Simulation summary

Formula, Space group, Theory, Result
C10H10Cl2N2S2Zn, C2/c, r2SCAN+rVV10 shifted to the HSE06 gap, 589 nm refractive index for polarization 46° off the c-axis 1.68; refractive index n along [010] at λ = 589 nm 2.00; index of refraction at 589 nm along a principal axis tilted 25° from a 2.20
Bi₆AmO₁₂, R3̄, r2SCAN shifted to the HSE06 gap, n(E ⊥ c) at 589 nm 1.95; index of refraction for c-polarized light (589 nm) 2.98
K₂PbUCl₈, P2/m, r2SCAN+U shifted to the HSE06 gap, index of refraction at 589 nm along a principal axis tilted 36° from a 1.65; refractive index n along [010] at λ = 589 nm 1.74; 589 nm refractive index for polarization 38° off the c-axis 1.75
Li(H2SeO3)(HSeO3), Pc, r2SCAN shifted to the HSE06 gap, refractive index n along [010] at λ = 589 nm 1.77; refractive index at 589 nm approximately along c* 1.79; index of refraction at 589 nm along a principal axis tilted 6° from a 1.83
HgAsS₂Br, P2₁/m, r2SCAN+rVV10 shifted to the HSE06 gap, refractive index n along [010] at λ = 589 nm 2.60; index of refraction at 589 nm along a principal axis tilted 36° from a 2.42; 589 nm refractive index for polarization 26° off the c-axis 3.10
BiCo₂F₉, C2, r2SCAN+U shifted to the HSE06 gap, index of refraction at 589 nm along a principal axis tilted 31° from a 1.72; refractive index n along [010] at λ = 589 nm 1.75; 589 nm refractive index for polarization 32° off the c-axis 1.83
BiInS, Pnma, r2SCAN shifted to the HSE06 gap+SOC, index of refraction along a at a wavelength of 589 nm 4.29; refractive index n along [010] at λ = 589 nm 3.42; index of refraction for c-polarized light (589 nm) 3.63
C₁₂H₈N₄S, C2/c, r2SCAN+rVV10 shifted to the HSE06 gap, "n(589 nm, E ⊥ ab) 1.61; refractive index n along [010] at λ = 589 nm 2.07; index of refraction along a at a wavelength of 589 nm 2.42"
C₁₂H₁₀N₂O, Pc, r2SCAN+rVV10 shifted to the HSE06 gap, 589 nm refractive index for polarization 10° off the c-axis 1.72; index of refraction at 589 nm along a principal axis tilted 27° from a 1.98; refractive index n along [010] at λ = 589 nm 2.01
Cs₃AlTi₂O₇, C2/c, r2SCAN shifted to the HSE06 gap, refractive index at 589 nm normal to the bc plane 1.72; refractive index n along [010] at λ = 589 nm 1.73; index of refraction for c-polarized light (589 nm) 1.79
BaThWN4, P21/m, r2SCAN shifted to the HSE06 gap, refractive index at 589 nm approximately along c* 2.41; refractive index n along [010] at λ = 589 nm 2.42; index of refraction at 589 nm along a principal axis tilted 5° from a 2.60
ordered Ba₀.₂₅Sr₀.₇₅MoO₃, P4/nmm, r2SCAN+U shifted to the HSE06 gap, n(E ⊥ c) at 589 nm 3.00; index of refraction for c-polarized light (589 nm) 2.36
C₁₀H₁₁CoNO₈, P2₁, r2SCAN+rVV10 shifted to the HSE06 gap, index of refraction at 589 nm along a principal axis tilted 42° from a 1.69; refractive index n along [010] at λ = 589 nm 1.74; 589 nm refractive index for polarization 46° off the c-axis 1.86
Li3LuBr6, C2/c, r2SCAN+rVV10 shifted to the HSE06 gap, "n(589 nm, E ⊥ ab) 1.88; index of refraction along a at a wavelength of 589 nm 1.89; refractive index n along [010] at λ = 589 nm 1.90"
CaAl₂TiO₆, C2/c, r2SCAN shifted to the HSE06 gap, refractive index nearly perpendicular to (100) at a wavelength of 589 nm 1.75; refractive index n along [010] at λ = 589 nm 1.78; 589 nm refractive index for polarization 4° off the c-axis 1.84
K₃La₂CeO₆, C2/m, r2SCAN+U shifted to the HSE06 gap, "n(589 nm, E ⊥ ab) 1.79; index of refraction along a at a wavelength of 589 nm 1.89; refractive index n along [010] at λ = 589 nm 1.89"
Cs2TlHCl6, I4mm, r2SCAN+rVV10 shifted to the HSE06 gap, n(E ⊥ c) at 589 nm 1.86; index of refraction for c-polarized light (589 nm) 1.80
CaCoSi4O10, Ccce, r2SCAN+U shifted to the HSE06 gap, index of refraction along a at a wavelength of 589 nm 1.63; refractive index n along [010] at λ = 589 nm 1.62; index of refraction for c-polarized light (589 nm) 1.61
tetragonal perovskite SrTaO₂N, -, r2SCAN shifted to the HSE06 gap, n(E ⊥ c) at 589 nm 2.48; index of refraction for c-polarized light (589 nm) 3.42
BaAcNpO₆, P3̄1c, r2SCAN shifted to the HSE06 gap, n(E ⊥ c) at 589 nm 2.09; index of refraction for c-polarized light (589 nm) 1.93
CaP7, P21/c, r2SCAN shifted to the HSE06 gap, 589 nm refractive index for polarization 20° off the c-axis 3.50; refractive index n along [010] at λ = 589 nm 3.92; index of refraction at 589 nm along a principal axis tilted 53° from a 4.30
C5H6LiN3O3, P21/c, r2SCAN+rVV10 shifted to the HSE06 gap, refractive index n along [010] at λ = 589 nm 1.62; index of refraction at 589 nm along a principal axis tilted 43° from a 1.94; 589 nm refractive index for polarization 27° off the c-axis 2.03
Ho₄RuBr₅, P4₂/nnm, r2SCAN+rVV10 shifted to the HSE06 gap, n(E ⊥ c) at 589 nm 2.70; index of refraction for c-polarized light (589 nm) 2.62
MnSb₂Te₄, C2/m, r2SCAN+rVV10 shifted to the HSE06 gap, 589 nm refractive index for polarization 41° off the c-axis 4.60; refractive index n along [010] at λ = 589 nm 5.57; index of refraction at 589 nm along a principal axis tilted 15° from a 5.73
Na₅AsS₄Cl₂, Amm2, r2SCAN+rVV10 shifted to the HSE06 gap, index of refraction along a at a wavelength of 589 nm 1.87; refractive index n along [010] at λ = 589 nm 1.91; index of refraction for c-polarized light (589 nm) 1.92
CsCaMnCl₆, C2, r2SCAN+U+rVV10 shifted to the HSE06 gap, index of refraction at 589 nm along a principal axis tilted 39° from a 1.57; 589 nm refractive index for polarization 42° off the c-axis 1.78; refractive index n along [010] at λ = 589 nm 1.80
monoclinic Bi₅O₇I, -, r2SCAN shifted to the HSE06 gap+SOC, index of refraction at 589 nm along a principal axis tilted 45° from a 2.50; 589 nm refractive index for polarization 27° off the c-axis 2.53; refractive index n along [010] at λ = 589 nm 2.68
NaPaF₅, C2/c, r2SCAN shifted to the HSE06 gap, refractive index n along [010] at λ = 589 nm 1.43; index of refraction for c-polarized light (589 nm) 1.44; refractive index at 589 nm normal to the bc plane 1.45
Ag₃ClF₄, Cc, r2SCAN shifted to the HSE06 gap, refractive index n along [010] at λ = 589 nm 0.74; index of refraction at 589 nm along a principal axis tilted 10° from a 0.79; 589 nm refractive index for polarization 32° off the c-axis 1.83
La₂FeInO₆, P2₁/c, r2SCAN+U shifted to the HSE06 gap, refractive index at 589 nm approximately along c* 2.15; 589 nm refractive index along an indicatrix axis inclined at 24° to b 2.18; index of refraction at 589 nm along a principal axis tilted 24° from a 2.19
Ba₂CeAg₂S₅, C2/m, r2SCAN+rVV10 shifted to the HSE06 gap, index of refraction at 589 nm along a principal axis tilted 19° from a 2.67; refractive index n along [010] at λ = 589 nm 2.75; 589 nm refractive index for polarization 47° off the c-axis 2.95
NaSi2BO6, C2/c, r2SCAN shifted to the HSE06 gap, refractive index n along [010] at λ = 589 nm 1.55; 589 nm refractive index for polarization 21° off the c-axis 1.55; index of refraction at 589 nm along a principal axis tilted 51° from a 1.56